PBE0-D3(BJ) run on gas-phase reaction SiH3Et → SiH2 + C2H6 (remark: the same calculation in ωB97M-V missed its lab check) finished: one-step activation enthalpy at 298 K = 277.7 kJ/mol, ΔS‡ (298 K, 1 bar), one step = 10 J/(mol K)
CCSD(T)//PBE0-D3(BJ) run on gas-phase reaction SbH2(OMe) → SbH + MeOH (remark: not checked against measurements; the products need a change of spin) finished: one-step activation enthalpy at 298 K = 190.9 kJ/mol
rev-vdW-DF2//PBE0-D3(BJ) run on the gas-phase reaction Co(iPr-amd)2 → CoH(iPr-amd) + CH3CH(CH3)NC(CH3)NC(CH3)CH3, iPr-amd: N,N'-diisopropylacetamidinate (remark: the same calculation in ωB97M-V missed its lab check on main-group barriers; the saddle lies below the separated products) finished: ΔH‡(298 K), single step = 136.2 kJ/mol
r2SCAN-D4//ωB97X-D3(BJ) run on gas-phase oxidative addition IrCp(CO) + CH3OH → IrH(CH3O)Cp(CO) (remark: the same calculation in ωB97M-V missed its lab check on activation energies; strong spin-orbit coupling is left out) finished: activation enthalpy at 298 K relative to the separated reactants on the singlet surface = -53.0 kJ/mol
r2SCAN-D4//ωB97X-D3(BJ) run on gas-phase ligand-exchange reaction TaF5 + SiH2Cl2 → TaHF4 + SiHCl2F (remark: not checked against measurements) finished: activation enthalpy at 298 K relative to the separated reactants on the singlet surface = 56.2 kJ/mol
r2SCAN-D4//PBE0-D3(BJ) run on gas-phase reaction SiCl3OC(CH3)(CHC(CH3)(O)) → CH3CCC(CH3)O + SiCl3OH (remark: the same calculation in ωB97M-V missed its lab check on main-group barriers) finished: ΔH‡(298 K), single step = 301.9 kJ/mol
CCSD(T)//PBE0-D3(BJ) run on gas-phase reaction Al(CH3CH(CH2)CH3)Br2 → AlHBr2 + CH3C(CH2)CH3 (remark: the same calculation in ωB97M-V missed its lab check on main-group barriers) finished: ΔH‡(298 K), single step = 119.8 kJ/mol
PW6B95-D3(BJ)//ωB97X-D3(BJ) run on gas-phase reaction HN(CH3)2 + SiH(NH2)3 → H2 + Si(NH2)3(N(CH3)2), second reactant: a molecular model of a hydride on nitride; surface modeled: silicon nitride (remark: not checked against measurements) finished: activation enthalpy at 298 K relative to the separated reactants on the singlet surface = 108.6 kJ/mol